bixbyite In2O3 in #206, Li_In, charge -1, spin 1/2, on the In site with 6 O at a mean 2.19 Å, about C1 symmetry, nucleus: In with 6 O at 2.11 to 2.20 Å, 2.17 Å from the atom with the most spin by hybrid DFT (HSE06) (remark: this charge is never the stable one; the isotropic part lacks core polarization) -> indium-115 isotropic HFC constant -110 MHz, ¹¹⁵In dipolar hyperfine coupling T (A∥ = A_iso + 2T) -3.22 MHz
Cu in #225, N-S pair (interstitial N and S on Cu's site), 108-site cell, 2.74 Å separation, no common host neighbours, N with 5 Cu neighbours by PBEsol on rescaled r²SCAN geometries (remark: not checked against measurements) -> E_bind (> 0 attractive, < 0 repulsive) -0.281 eV